Computed values

formula	symmetry	system	functional	remark	net spin moment [Bohr magnetons per atom]
Cu$_2$NiRh	I$\bar{4}$m2, no. 119	-	LDA	-	0.14
NiZnMg$_2$F$_8$	P$\bar{1}$, no. 2	-	HSE06	-	0.17
SnNi$_3$Pt$_4$	I4/mmm, no. 139	-	PBEsol+SOC	-	0.21
Co$_2$Si	Pnma, no. 62	-	r2SCAN	-	0.50
AgFeO2	-	(001) film, about 10 Å thick (on the ordered crystal's own axes), with Cu for the outermost Ag	HSE06	-	1.00
Zr6FeCo5	Cmmm	(010) surface, 13.3 Å film	HSE06	-	0.38
Au$_3$Mn(0001) surface	P6$_3$/mmc, no. 194	7.0 Å slab	optPBE-vdW	not the ground state	1.17
RuPuB$_4$	Cmmm, no. 65	-	r2SCAN-L	not the ground state	0.77